Rb2(IO3)(NO3) (Cm) was studied in r2SCAN+rVV10, where its volume per atom equals 17.0 A^3/atom.